DFT results

compound & space group & system & theory & remark & result \\
\hline
NbSn & P213 & (100) surface & r²SCAN & on (100), next to Nb & barrier to splitting adsorbed H2O in r2SCAN 0.69 eV; barrier to splitting gaseous H2O in r2SCAN 0.01 eV; energy of H2O's fragments side by side in r2SCAN -1.55 eV; transition-state energy for splitting H2O in r2SCAN 0.013 eV \\
Hf4N4Ti & I4/m, tetragonal & (0 0 1) surface & r²SCAN & on (001), O next to Hf, H to Hf and N & barrier to splitting adsorbed H2O in r2SCAN 0.59 eV; transition-state energy for splitting H2O in r2SCAN -0.199 eV \\
B11 CuTi & - & (0 0 1) surface & r²SCAN & on (001), O next to Cu, H to Cu and Ti & barrier to splitting adsorbed H2O in r2SCAN 0.70 eV; barrier to splitting gaseous H2O in r2SCAN 0.26 eV; transition-state energy for splitting H2O in r2SCAN 0.264 eV \\
Ti3W & P21/m, monoclinic & (0 0 1) surface & r²SCAN & on (001), O next to Ti, H to Ti and W & barrier to splitting adsorbed H2O in r2SCAN 0.24 eV; energy of H2O's fragments side by side in r2SCAN -2.64 eV; transition-state energy for splitting H2O in r2SCAN -0.617 eV \\